Computed values

| compound | case | functional | remark | result |
|---|---|---|---|---|
| O vacancy in monoclinic HfO2(010) stack with TiN(001) electrodes and 7.5 extra O per nm² | 1.6 Å from the electrode's outer plane at interface 1, at a site bonded to 1 Hf + 1 Ti, 9.4×10¹³ per cm² | DFT-r2SCAN | one site in one model; only metastable here | number of electrons donated to the metal gate by the defect, Bader partitioning 0.87; min. Ti-Hf dist. across vacancy 3.71 Å |
| an O vacancy in a stack of amorphous Ta2O5 between TiN(001) electrodes with 5.2 more O per nm² | 2.0 Å from the electrode's outer plane at interface 1, at a site bonded to 1 Ta + 1 Ti, 8.6×10¹³ per cm² | DFT-r2SCAN | one site in one model | number of electrons donated to the metal gate by the defect, Bader partitioning 0.78; min. Ti-Ta dist. across vacancy 4.42 Å |
| Cl_O defect in a TiN(111)/orthorhombic Hf0.5Zr0.5O2/TiN(111) capacitor | 1.6 Å from the electrode's outer plane at interface 1, at a site bonded to 3 Ti + 1 Zr, 6.3×10¹³ per cm² | DFT-PBEsol | one site in one model; the defect moves or rebonds away from this site | number of electrons donated to the metal gate by the defect, Bader partitioning 0.39; Bader partial charge of Cl -0.91 e |
| an O vacancy in a stack of amorphous SiO2 between TaN(001) electrodes with 4.0 more O per nm² | 3.9 Å from the electrode's outer plane at interface 2, in the amorphous SiO2, at a site bonded to 2 Si, 8.0×10¹³ per cm² | DFT-r2SCAN | one site in one model; unstable Bader basins | number of electrons donated to the metal gate by the defect, Bader partitioning -0.02 |
| an O vacancy in a stack of amorphous Al2O3 between W(110) electrodes with 6.2 more O per nm² | 1.4 Å from the electrode's outer plane at interface 2, at a site bonded to 1 Al + 3 W, 8.8×10¹³ per cm² | DFT-HSE06 | one site in one model; unstable Bader basins | number of electrons donated to the metal gate by the defect, Bader partitioning 1.13 |
| C_O in an amorphous-HfO2 stack with TaN(001) electrodes on both sides | 2.1 Å from the electrode's outer plane at interface 1, at a site bonded to 3 Hf + 1 Ta, 8.0×10¹³ per cm² | DFT-r2SCAN | one site in one model | number of electrons donated to the metal gate by the defect, Bader partitioning 0.02; minimum bond length at the C atom (C–Ta bond) 2.06 Å; Bader partial charge of C -1.86 e |
| La substituting for Zr in a TiN(001)/monoclinic ZrO2(010)/TiN(001) stack | 2.7 Å from the electrode's outer plane at interface 1, at a site bonded to 1 N + 6 O, 9.2×10¹³ per cm² | LAK | one site in one model | number of electrons donated to the metal gate by the defect, Bader partitioning -0.46; Bader partial charge of La 2.19 e |
| O vacancy (V_O) in an MIM stack of amorphous HfO2 with Ru(0001) electrodes | 2.3 Å from the electrode's outer plane at interface 2, at a site bonded to 3 Hf + 1 Ru, 10.5×10¹³ per cm² | DFT-r2SCAN | one site in one model; the defect moves or rebonds away from this site; includes another atom's leaving its site | number of electrons donated to the metal gate by the defect, Bader partitioning 0.91; min. Hf-Ru dist. across vacancy 3.30 Å |